Computed values

MgNOSc (P4/mmm), P = 2.5 GPa | MGGAC | computed E_gap: 1.58 eV
CuPt-type AlInP2, under uniaxial strain of +1% in the [0001] direction | PBEsol0 | computed smallest direct gap: 2.906 eV [measured: Al0.5In0.5P (alloy, F-43m): smallest direct gap 2.61 eV (film, 6e+17 carriers per cm³, p-type cladding layer in laser structure, photoreflectance)]
B2Li2O6Zr (R-3m) | HSE06 | density ρ: 3.019 g/cc | mean NN distance: 1.577 Å | lattice constant a: 5.100 Å | unit-cell parameter c: 16.32 Å | average distance from the Li site to its 9 nearest neighbors: 2.617 Å
GeSiC (P3m1), -2% uniaxial strain along [0001] | PBEsol | lowest optical phonon frequency at Γ (imaginary shown as negative): 78.50 cm^-1
Cl6Li2Ti (R-3) | r2SCAN+D3(BJ)-ATM | enthalpy of formation: -1.99 eV per atom
H2S2Sr (P-3m1) | CAM-B3LYP | computed E_gap: 7.48 eV
PdAg3 (I4/mmm) | HSE06 | near-Fermi-level density of states (DOS, window half-width ≈ 0.2 eV): 0.225 states/eV per atom
AlGaIr4Si2Sr4 (I4mm) | r2SCAN-L | near-Fermi-level density of states (DOS, window half-width ≈ 0.4 eV): 0.484 states/eV per atom